DFT results

NiSeO4 (nickel selenate) in Cmcm, No. 63 (temperature: 300) was studied in Boltzmann equation in PET-OMat, on a structure that the potential relaxed and DFT didn't, where its mean lattice thermal conductivity at 300 K by the Boltzmann equation in a learned potential equals 7.91 W/(m K), its lattice thermal conductivity in its best direction at 300 K by the Boltzmann equation in a learned potential equals 9.57 W/(m K), its lattice thermal conductivity in its worst direction at 300 K by the Boltzmann equation in a learned potential equals 6.57 W/(m K), its ratio of the best direction's lattice thermal conductivity to the worst's at 300 K by the Boltzmann equation in a learned potential equals 1.46, its mean lattice thermal conductivity with one isotope of each element at 300 K by the Boltzmann equation in a learned potential equals 8.03 W/(m K) and its mean width of the phonons, as a share of their frequency, at 300 K by the Boltzmann equation in a learned potential equals 2.00 %. Within Boltzmann equation in PET-MAD, on a structure that the potential relaxed and DFT didn't, MgZnSe2 in P-4m2 (temperature: 300) is found to have a mean lattice thermal conductivity at 300 K by the Boltzmann equation in a learned potential of 17.28 W/(m K), a lattice thermal conductivity in its best direction at 300 K by the Boltzmann equation in a learned potential of 17.99 W/(m K), a lattice thermal conductivity in its worst direction at 300 K by the Boltzmann equation in a learned potential of 15.87 W/(m K), a ratio of the best direction's lattice thermal conductivity to the worst's at 300 K by the Boltzmann equation in a learned potential of 1.13, a mean lattice thermal conductivity with one isotope of each element at 300 K by the Boltzmann equation in a learned potential of 18.58 W/(m K) and a mean width of the phonons, as a share of their frequency, at 300 K by the Boltzmann equation in a learned potential of 0.67 %. K3InSb2 in Ibam, No. 72 (temperature: 300) was studied in Boltzmann equation in PET-MAD, on a structure that the potential relaxed and DFT didn't, where its mean lattice thermal conductivity at 300 K by the Boltzmann equation in a learned potential equals 0.55 W/(m K), its lattice thermal conductivity in its best direction at 300 K by the Boltzmann equation in a learned potential equals 0.62 W/(m K), its lattice thermal conductivity in its worst direction at 300 K by the Boltzmann equation in a learned potential equals 0.44 W/(m K), its ratio of the best direction's lattice thermal conductivity to the worst's at 300 K by the Boltzmann equation in a learned potential equals 1.41, its mean lattice thermal conductivity with one isotope of each element at 300 K by the Boltzmann equation in a learned potential equals 0.55 W/(m K) and its mean width of the phonons, as a share of their frequency, at 300 K by the Boltzmann equation in a learned potential equals 4.90 %. ZnMnF6 in R-3, No. 148 (temperature: 300) was studied in Boltzmann equation in PET-OMat, on a structure that the potential relaxed and DFT didn't, where its mean lattice thermal conductivity at 300 K by the Boltzmann equation in a learned potential equals 4.04 W/(m K), its lattice thermal conductivity in its best direction at 300 K by the Boltzmann equation in a learned potential equals 4.99 W/(m K), its lattice thermal conductivity in its worst direction at 300 K by the Boltzmann equation in a learned potential equals 3.56 W/(m K), its ratio of the best direction's lattice thermal conductivity to the worst's at 300 K by the Boltzmann equation in a learned potential equals 1.40, its mean lattice thermal conductivity with one isotope of each element at 300 K by the Boltzmann equation in a learned potential equals 4.04 W/(m K) and its mean width of the phonons, as a share of their frequency, at 300 K by the Boltzmann equation in a learned potential equals 3.47 %. Cu2MgSnTe4 in I-4, No. 82 (temperature: 300) was studied in Boltzmann equation in PET-MAD, on a structure that the potential relaxed and DFT didn't, where its mean lattice thermal conductivity at 300 K by the Boltzmann equation in a learned potential equals 7.62 W/(m K), its lattice thermal conductivity in its best direction at 300 K by the Boltzmann equation in a learned potential equals 7.76 W/(m K), its lattice thermal conductivity in its worst direction at 300 K by the Boltzmann equation in a learned potential equals 7.35 W/(m K), its ratio of the best direction's lattice thermal conductivity to the worst's at 300 K by the Boltzmann equation in a learned potential equals 1.06, its mean lattice thermal conductivity with one isotope of each element at 300 K by the Boltzmann equation in a learned potential equals 7.78 W/(m K) and its mean width of the phonons, as a share of their frequency, at 300 K by the Boltzmann equation in a learned potential equals 1.37 %. Within Boltzmann equation in PET-MAD, on a structure that the potential relaxed and DFT didn't, RbHgAuSnTe4 in C2, No. 5 (temperature: 300) is found to have a mean lattice thermal conductivity at 300 K by the Boltzmann equation in a learned potential of 0.37 W/(m K), a lattice thermal conductivity in its best direction at 300 K by the Boltzmann equation in a learned potential of 0.58 W/(m K), a lattice thermal conductivity in its worst direction at 300 K by the Boltzmann equation in a learned potential of 0.25 W/(m K), a ratio of the best direction's lattice thermal conductivity to the worst's at 300 K by the Boltzmann equation in a learned potential of 2.29, a mean lattice thermal conductivity with one isotope of each element at 300 K by the Boltzmann equation in a learned potential of 0.37 W/(m K) and a mean width of the phonons, as a share of their frequency, at 300 K by the Boltzmann equation in a learned potential of 3.83 %. Within Boltzmann equation in PET-MAD, on a structure that the potential relaxed and DFT didn't, CaTiCl6 in R-3, No. 148 (temperature: 300) is found to have a mean lattice thermal conductivity at 300 K by the Boltzmann equation in a learned potential of 1.71 W/(m K), a lattice thermal conductivity in its best direction at 300 K by the Boltzmann equation in a learned potential of 1.88 W/(m K), a lattice thermal conductivity in its worst direction at 300 K by the Boltzmann equation in a learned potential of 1.63 W/(m K), a ratio of the best direction's lattice thermal conductivity to the worst's at 300 K by the Boltzmann equation in a learned potential of 1.15, a mean lattice thermal conductivity with one isotope of each element at 300 K by the Boltzmann equation in a learned potential of 1.72 W/(m K) and a mean width of the phonons, as a share of their frequency, at 300 K by the Boltzmann equation in a learned potential of 4.60 %. Within Boltzmann equation in PET-MAD, on a structure that the potential relaxed and DFT didn't, SrCu2O2 in I41/amd (temperature: 300) is found to have a mean lattice thermal conductivity at 300 K by the Boltzmann equation in a learned potential of 2.26 W/(m K), a lattice thermal conductivity in its best direction at 300 K by the Boltzmann equation in a learned potential of 2.49 W/(m K), a lattice thermal conductivity in its worst direction at 300 K by the Boltzmann equation in a learned potential of 2.15 W/(m K), a ratio of the best direction's lattice thermal conductivity to the worst's at 300 K by the Boltzmann equation in a learned potential of 1.16, a mean lattice thermal conductivity with one isotope of each element at 300 K by the Boltzmann equation in a learned potential of 2.27 W/(m K) and a mean width of the phonons, as a share of their frequency, at 300 K by the Boltzmann equation in a learned potential of 6.57 %. Within Boltzmann equation in PET-MAD, on a structure that the potential relaxed and DFT didn't, CuPd2O3 in P42/mmc, No. 131 (temperature: 300) is found to have a mean lattice thermal conductivity at 300 K by the Boltzmann equation in a learned potential of 31.06 W/(m K), a lattice thermal conductivity in its best direction at 300 K by the Boltzmann equation in a learned potential of 37.87 W/(m K), a lattice thermal conductivity in its worst direction at 300 K by the Boltzmann equation in a learned potential of 27.65 W/(m K), a ratio of the best direction's lattice thermal conductivity to the worst's at 300 K by the Boltzmann equation in a learned potential of 1.37, a mean lattice thermal conductivity with one isotope of each element at 300 K by the Boltzmann equation in a learned potential of 32.31 W/(m K) and a mean width of the phonons, as a share of their frequency, at 300 K by the Boltzmann equation in a learned potential of 0.95 %. MgZn2As2 in I41/acd, No. 142 (temperature: 300) was studied in Boltzmann equation in PET-MAD, on a structure that the potential relaxed and DFT didn't, where its mean lattice thermal conductivity at 300 K by the Boltzmann equation in a learned potential equals 1.29 W/(m K), its lattice thermal conductivity in its best direction at 300 K by the Boltzmann equation in a learned potential equals 1.30 W/(m K), its lattice thermal conductivity in its worst direction at 300 K by the Boltzmann equation in a learned potential equals 1.26 W/(m K), its ratio of the best direction's lattice thermal conductivity to the worst's at 300 K by the Boltzmann equation in a learned potential equals 1.04, its mean lattice thermal conductivity with one isotope of each element at 300 K by the Boltzmann equation in a learned potential equals 1.29 W/(m K) and its mean width of the phonons, as a share of their frequency, at 300 K by the Boltzmann equation in a learned potential equals 5.21 %. Within Boltzmann equation in PET-MAD, on a structure that the potential relaxed and DFT didn't, MgZn4S5 in I-4m2 (temperature: 300, grain: 20) is found to have a mean lattice thermal conductivity at 300 K by the Boltzmann equation in a learned potential of 18.76 W/(m K), a lattice thermal conductivity in its best direction at 300 K by the Boltzmann equation in a learned potential of 20.71 W/(m K), a lattice thermal conductivity in its worst direction at 300 K by the Boltzmann equation in a learned potential of 14.87 W/(m K), a ratio of the best direction's lattice thermal conductivity to the worst's at 300 K by the Boltzmann equation in a learned potential of 1.39, a mean lattice thermal conductivity with one isotope of each element at 300 K by the Boltzmann equation in a learned potential of 19.87 W/(m K) and a mean width of the phonons, as a share of their frequency, at 300 K by the Boltzmann equation in a learned potential of 1.40 %. Ba3Yb2Co2N4 in Pccn (temperature: 300) was studied in Boltzmann equation in PET-OMat, on a structure that the potential relaxed and DFT didn't, where its mean lattice thermal conductivity at 300 K by the Boltzmann equation in a learned potential equals 1.55 W/(m K), its lattice thermal conductivity in its best direction at 300 K by the Boltzmann equation in a learned potential equals 1.77 W/(m K), its lattice thermal conductivity in its worst direction at 300 K by the Boltzmann equation in a learned potential equals 1.27 W/(m K), its ratio of the best direction's lattice thermal conductivity to the worst's at 300 K by the Boltzmann equation in a learned potential equals 1.39, its mean lattice thermal conductivity with one isotope of each element at 300 K by the Boltzmann equation in a learned potential equals 1.56 W/(m K) and its mean width of the phonons, as a share of their frequency, at 300 K by the Boltzmann equation in a learned potential equals 3.16 %. PbBiMnO4 in P21/c, No. 14 (temperature: 300) was studied in Boltzmann equation in PET-OMat, on a structure that the potential relaxed and DFT didn't, where its mean lattice thermal conductivity at 300 K by the Boltzmann equation in a learned potential equals 0.99 W/(m K), its lattice thermal conductivity in its best direction at 300 K by the Boltzmann equation in a learned potential equals 1.17 W/(m K), its lattice thermal conductivity in its worst direction at 300 K by the Boltzmann equation in a learned potential equals 0.88 W/(m K), its ratio of the best direction's lattice thermal conductivity to the worst's at 300 K by the Boltzmann equation in a learned potential equals 1.33, its mean lattice thermal conductivity with one isotope of each element at 300 K by the Boltzmann equation in a learned potential equals 0.99 W/(m K) and its mean width of the phonons, as a share of their frequency, at 300 K by the Boltzmann equation in a learned potential equals 5.96 %. Within Boltzmann equation in PET-MAD, on a structure that the potential relaxed and DFT didn't, RbNa2AgSc2Te5 in Cmcm, No. 63 (temperature: 300) is found to have a mean lattice thermal conductivity at 300 K by the Boltzmann equation in a learned potential of 0.78 W/(m K), a lattice thermal conductivity in its best direction at 300 K by the Boltzmann equation in a learned potential of 1.07 W/(m K), a lattice thermal conductivity in its worst direction at 300 K by the Boltzmann equation in a learned potential of 0.53 W/(m K), a ratio of the best direction's lattice thermal conductivity to the worst's at 300 K by the Boltzmann equation in a learned potential of 2.01, a mean lattice thermal conductivity with one isotope of each element at 300 K by the Boltzmann equation in a learned potential of 0.79 W/(m K) and a mean width of the phonons, as a share of their frequency, at 300 K by the Boltzmann equation in a learned potential of 4.26 %. Within Boltzmann equation in PET-MAD, on a structure that the potential relaxed and DFT didn't, Ba3Sc2Te6 in R-3c, No. 167 (temperature: 300) is found to have a mean lattice thermal conductivity at 300 K by the Boltzmann equation in a learned potential of 0.94 W/(m K), a lattice thermal conductivity in its best direction at 300 K by the Boltzmann equation in a learned potential of 1.26 W/(m K), a lattice thermal conductivity in its worst direction at 300 K by the Boltzmann equation in a learned potential of 0.78 W/(m K), a ratio of the best direction's lattice thermal conductivity to the worst's at 300 K by the Boltzmann equation in a learned potential of 1.62, a mean lattice thermal conductivity with one isotope of each element at 300 K by the Boltzmann equation in a learned potential of 0.94 W/(m K) and a mean width of the phonons, as a share of their frequency, at 300 K by the Boltzmann equation in a learned potential of 2.62 %. Sr6La2Al4O15 in Cc (temperature: 300) was studied in Boltzmann equation in PET-MAD, on a structure that the potential relaxed and DFT didn't, where its mean lattice thermal conductivity at 300 K by the Boltzmann equation in a learned potential equals 0.99 W/(m K), its lattice thermal conductivity in its best direction at 300 K by the Boltzmann equation in a learned potential equals 1.04 W/(m K), its lattice thermal conductivity in its worst direction at 300 K by the Boltzmann equation in a learned potential equals 0.94 W/(m K), its ratio of the best direction's lattice thermal conductivity to the worst's at 300 K by the Boltzmann equation in a learned potential equals 1.11, its mean lattice thermal conductivity with one isotope of each element at 300 K by the Boltzmann equation in a learned potential equals 0.99 W/(m K) and its mean width of the phonons, as a share of their frequency, at 300 K by the Boltzmann equation in a learned potential equals 5.19 %. Within Boltzmann equation in PET-MAD, on a structure that the potential relaxed and DFT didn't, MgH2 in P-31m (temperature: 300) is found to have a mean lattice thermal conductivity at 300 K by the Boltzmann equation in a learned potential of 18.36 W/(m K), a lattice thermal conductivity in its best direction at 300 K by the Boltzmann equation in a learned potential of 18.43 W/(m K), a lattice thermal conductivity in its worst direction at 300 K by the Boltzmann equation in a learned potential of 18.21 W/(m K), a ratio of the best direction's lattice thermal conductivity to the worst's at 300 K by the Boltzmann equation in a learned potential of 1.01, a mean lattice thermal conductivity with one isotope of each element at 300 K by the Boltzmann equation in a learned potential of 20.06 W/(m K) and a mean width of the phonons, as a share of their frequency, at 300 K by the Boltzmann equation in a learned potential of 1.33 %. ZnBeTe2 in P-4m2, No. 115 (temperature: 300) was studied in Boltzmann equation in PET-MAD, on a structure that the potential relaxed and DFT didn't, where its mean lattice thermal conductivity at 300 K by the Boltzmann equation in a learned potential equals 20.39 W/(m K), its lattice thermal conductivity in its best direction at 300 K by the Boltzmann equation in a learned potential equals 22.35 W/(m K), its lattice thermal conductivity in its worst direction at 300 K by the Boltzmann equation in a learned potential equals 16.46 W/(m K), its ratio of the best direction's lattice thermal conductivity to the worst's at 300 K by the Boltzmann equation in a learned potential equals 1.36, its mean lattice thermal conductivity with one isotope of each element at 300 K by the Boltzmann equation in a learned potential equals 21.92 W/(m K) and its mean width of the phonons, as a share of their frequency, at 300 K by the Boltzmann equation in a learned potential equals 0.70 %. ZnAlAsSe in Pmm2 (temperature: 300) was studied in Boltzmann equation in PET-MAD, on a structure that the potential relaxed and DFT didn't, where its mean lattice thermal conductivity at 300 K by the Boltzmann equation in a learned potential equals 17.71 W/(m K), its lattice thermal conductivity in its best direction at 300 K by the Boltzmann equation in a learned potential equals 21.11 W/(m K), its lattice thermal conductivity in its worst direction at 300 K by the Boltzmann equation in a learned potential equals 14.19 W/(m K), its ratio of the best direction's lattice thermal conductivity to the worst's at 300 K by the Boltzmann equation in a learned potential equals 1.49, its mean lattice thermal conductivity with one isotope of each element at 300 K by the Boltzmann equation in a learned potential equals 18.20 W/(m K) and its mean width of the phonons, as a share of their frequency, at 300 K by the Boltzmann equation in a learned potential equals 1.01 %. Al3SbTe3 in Amm2, No. 38 (temperature: 300) was studied in Boltzmann equation in PET-MAD, on a structure that the potential relaxed and DFT didn't, where its mean lattice thermal conductivity at 300 K by the Boltzmann equation in a learned potential equals 3.94 W/(m K), its lattice thermal conductivity in its best direction at 300 K by the Boltzmann equation in a learned potential equals 6.67 W/(m K), its lattice thermal conductivity in its worst direction at 300 K by the Boltzmann equation in a learned potential equals 2.15 W/(m K), its ratio of the best direction's lattice thermal conductivity to the worst's at 300 K by the Boltzmann equation in a learned potential equals 3.10, its mean lattice thermal conductivity with one isotope of each element at 300 K by the Boltzmann equation in a learned potential equals 4.04 W/(m K) and its mean width of the phonons, as a share of their frequency, at 300 K by the Boltzmann equation in a learned potential equals 0.90 %. Within Boltzmann equation in PET-MAD, on a structure that the potential relaxed and DFT didn't, Rb4ZnSnBi2Te2 in Pccm, No. 49 (temperature: 300) is found to have a mean lattice thermal conductivity at 300 K by the Boltzmann equation in a learned potential of 0.50 W/(m K), a lattice thermal conductivity in its best direction at 300 K by the Boltzmann equation in a learned potential of 0.75 W/(m K), a lattice thermal conductivity in its worst direction at 300 K by the Boltzmann equation in a learned potential of 0.28 W/(m K), a ratio of the best direction's lattice thermal conductivity to the worst's at 300 K by the Boltzmann equation in a learned potential of 2.71, a mean lattice thermal conductivity with one isotope of each element at 300 K by the Boltzmann equation in a learned potential of 0.50 W/(m K) and a mean width of the phonons, as a share of their frequency, at 300 K by the Boltzmann equation in a learned potential of 4.07 %. Mg3Cd5Se16 in P-1, No. 2 (temperature: 300) was studied in Boltzmann equation in PET-MAD, on a structure that the potential relaxed and DFT didn't, where its mean lattice thermal conductivity at 300 K by the Boltzmann equation in a learned potential equals 1.46 W/(m K), its mean lattice thermal conductivity with one isotope of each element at 300 K by the Boltzmann equation in a learned potential equals 1.47 W/(m K), its mean width of the phonons, as a share of their frequency, at 300 K by the Boltzmann equation in a learned potential equals 3.02 %, its share of the lattice thermal conductivity that is tunnelling between modes at 300 K by the Boltzmann equation in a learned potential equals 16.15 %, its share of the heat-carrying phonons' scattering that is by four-phonon collisions at 300 K by the Boltzmann equation in a learned potential equals 8.0 % and its free path beyond which half of the heat is carried at 300 K by the Boltzmann equation in a learned potential equals 33.5 nm. Sm7Ir3O18 in P21/c, No. 14 (temperature: 300) was studied in Boltzmann equation in PET-OMat, on a structure that the potential relaxed and DFT didn't, where its mean lattice thermal conductivity at 300 K by the Boltzmann equation in a learned potential equals 1.49 W/(m K), its lattice thermal conductivity in its best direction at 300 K by the Boltzmann equation in a learned potential equals 1.70 W/(m K), its lattice thermal conductivity in its worst direction at 300 K by the Boltzmann equation in a learned potential equals 1.18 W/(m K), its ratio of the best direction's lattice thermal conductivity to the worst's at 300 K by the Boltzmann equation in a learned potential equals 1.45, its mean lattice thermal conductivity with one isotope of each element at 300 K by the Boltzmann equation in a learned potential equals 1.50 W/(m K) and its mean width of the phonons, as a share of their frequency, at 300 K by the Boltzmann equation in a learned potential equals 3.35 %. ZnGeN2 in P-4m2 (temperature: 300) was studied in Boltzmann equation in PET-MAD, on a structure that the potential relaxed and DFT didn't, where its mean lattice thermal conductivity at 300 K by the Boltzmann equation in a learned potential equals 71.84 W/(m K), its lattice thermal conductivity in its best direction at 300 K by the Boltzmann equation in a learned potential equals 75.82 W/(m K), its lattice thermal conductivity in its worst direction at 300 K by the Boltzmann equation in a learned potential equals 63.90 W/(m K), its ratio of the best direction's lattice thermal conductivity to the worst's at 300 K by the Boltzmann equation in a learned potential equals 1.19, its mean lattice thermal conductivity with one isotope of each element at 300 K by the Boltzmann equation in a learned potential equals 85.65 W/(m K) and its mean width of the phonons, as a share of their frequency, at 300 K by the Boltzmann equation in a learned potential equals 0.40 %. Sn3GeTe4 in R3m, No. 160 (temperature: 300) was studied in Boltzmann equation in PET-MAD, on a structure that the potential relaxed and DFT didn't, where its mean lattice thermal conductivity at 300 K by the Boltzmann equation in a learned potential equals 1.59 W/(m K), its lattice thermal conductivity in its best direction at 300 K by the Boltzmann equation in a learned potential equals 1.64 W/(m K), its lattice thermal conductivity in its worst direction at 300 K by the Boltzmann equation in a learned potential equals 1.56 W/(m K), its ratio of the best direction's lattice thermal conductivity to the worst's at 300 K by the Boltzmann equation in a learned potential equals 1.05, its mean lattice thermal conductivity with one isotope of each element at 300 K by the Boltzmann equation in a learned potential equals 1.60 W/(m K) and its mean width of the phonons, as a share of their frequency, at 300 K by the Boltzmann equation in a learned potential equals 4.02 %. ZnGaON in P3m1 (temperature: 300, grain: 20) was studied in Boltzmann equation in PET-MAD, on a structure that the potential relaxed and DFT didn't, where its mean lattice thermal conductivity at 300 K by the Boltzmann equation in a learned potential equals 74.74 W/(m K), its lattice thermal conductivity in its best direction at 300 K by the Boltzmann equation in a learned potential equals 77.99 W/(m K), its lattice thermal conductivity in its worst direction at 300 K by the Boltzmann equation in a learned potential equals 68.23 W/(m K), its ratio of the best direction's lattice thermal conductivity to the worst's at 300 K by the Boltzmann equation in a learned potential equals 1.14, its mean lattice thermal conductivity with one isotope of each element at 300 K by the Boltzmann equation in a learned potential equals 81.50 W/(m K) and its mean width of the phonons, as a share of their frequency, at 300 K by the Boltzmann equation in a learned potential equals 0.70 %. HfSn2O6 in Pnnm, No. 58 (temperature: 300, grain: 20) was studied in Boltzmann equation in PET-MAD, on a structure that the potential relaxed and DFT didn't, where its mean lattice thermal conductivity at 300 K by the Boltzmann equation in a learned potential equals 25.40 W/(m K), its lattice thermal conductivity in its best direction at 300 K by the Boltzmann equation in a learned potential equals 35.61 W/(m K), its lattice thermal conductivity in its worst direction at 300 K by the Boltzmann equation in a learned potential equals 17.80 W/(m K), its ratio of the best direction's lattice thermal conductivity to the worst's at 300 K by the Boltzmann equation in a learned potential equals 2.00, its mean lattice thermal conductivity with one isotope of each element at 300 K by the Boltzmann equation in a learned potential equals 26.05 W/(m K) and its mean width of the phonons, as a share of their frequency, at 300 K by the Boltzmann equation in a learned potential equals 0.93 %. AlIrMo3O8 in P63mc, No. 186 (temperature: 300) was studied in Boltzmann equation in PET-MAD, on a structure that the potential relaxed and DFT didn't, where its mean lattice thermal conductivity at 300 K by the Boltzmann equation in a learned potential equals 17.43 W/(m K), its lattice thermal conductivity in its best direction at 300 K by the Boltzmann equation in a learned potential equals 19.32 W/(m K), its lattice thermal conductivity in its worst direction at 300 K by the Boltzmann equation in a learned potential equals 13.67 W/(m K), its ratio of the best direction's lattice thermal conductivity to the worst's at 300 K by the Boltzmann equation in a learned potential equals 1.41, its mean lattice thermal conductivity with one isotope of each element at 300 K by the Boltzmann equation in a learned potential equals 17.91 W/(m K) and its mean width of the phonons, as a share of their frequency, at 300 K by the Boltzmann equation in a learned potential equals 0.78 %. rutile tin dioxide in P42/mnm, No. 136 (temperature: 300, grain: 20) was studied in Boltzmann equation in PET-MAD, on a structure that the potential relaxed and DFT didn't, where its mean lattice thermal conductivity at 300 K by the Boltzmann equation in a learned potential equals 44.87 W/(m K), its lattice thermal conductivity in its best direction at 300 K by the Boltzmann equation in a learned potential equals 59.52 W/(m K), its lattice thermal conductivity in its worst direction at 300 K by the Boltzmann equation in a learned potential equals 37.55 W/(m K), its ratio of the best direction's lattice thermal conductivity to the worst's at 300 K by the Boltzmann equation in a learned potential equals 1.58, its mean lattice thermal conductivity with one isotope of each element at 300 K by the Boltzmann equation in a learned potential equals 47.57 W/(m K) and its mean width of the phonons, as a share of their frequency, at 300 K by the Boltzmann equation in a learned potential equals 0.67 %. When it is measured, the thermal conductivity is 0.295 W/(cm K) (ceramic, 314.6 K, 98 wt% SnO2, bulk density 6.62 g/cm3). LaMg2TaN4 in P3121, No. 152 (temperature: 300) was studied in Boltzmann equation in PET-MAD, on a structure that the potential relaxed and DFT didn't, where its mean lattice thermal conductivity at 300 K by the Boltzmann equation in a learned potential equals 2.70 W/(m K), its lattice thermal conductivity in its best direction at 300 K by the Boltzmann equation in a learned potential equals 3.08 W/(m K), its lattice thermal conductivity in its worst direction at 300 K by the Boltzmann equation in a learned potential equals 2.51 W/(m K), its ratio of the best direction's lattice thermal conductivity to the worst's at 300 K by the Boltzmann equation in a learned potential equals 1.23, its mean lattice thermal conductivity with one isotope of each element at 300 K by the Boltzmann equation in a learned potential equals 2.72 W/(m K) and its mean width of the phonons, as a share of their frequency, at 300 K by the Boltzmann equation in a learned potential equals 2.36 %. Within Boltzmann equation in PET-MAD, on a structure that the potential relaxed and DFT didn't, CuAu2TaTe2Se2 in Cmm2 (temperature: 300) is found to have a mean lattice thermal conductivity at 300 K by the Boltzmann equation in a learned potential of 1.56 W/(m K), a lattice thermal conductivity in its best direction at 300 K by the Boltzmann equation in a learned potential of 1.67 W/(m K), a lattice thermal conductivity in its worst direction at 300 K by the Boltzmann equation in a learned potential of 1.46 W/(m K), a ratio of the best direction's lattice thermal conductivity to the worst's at 300 K by the Boltzmann equation in a learned potential of 1.14, a mean lattice thermal conductivity with one isotope of each element at 300 K by the Boltzmann equation in a learned potential of 1.57 W/(m K) and a mean width of the phonons, as a share of their frequency, at 300 K by the Boltzmann equation in a learned potential of 3.94 %. Within Boltzmann equation in PET-MAD, on a structure that the potential relaxed and DFT didn't, Zn3NF3 in P-3m1 (temperature: 300) is found to have a mean lattice thermal conductivity at 300 K by the Boltzmann equation in a learned potential of 2.26 W/(m K), a lattice thermal conductivity in its best direction at 300 K by the Boltzmann equation in a learned potential of 2.63 W/(m K), a lattice thermal conductivity in its worst direction at 300 K by the Boltzmann equation in a learned potential of 1.52 W/(m K), a ratio of the best direction's lattice thermal conductivity to the worst's at 300 K by the Boltzmann equation in a learned potential of 1.73, a mean lattice thermal conductivity with one isotope of each element at 300 K by the Boltzmann equation in a learned potential of 2.28 W/(m K) and a mean width of the phonons, as a share of their frequency, at 300 K by the Boltzmann equation in a learned potential of 4.70 %.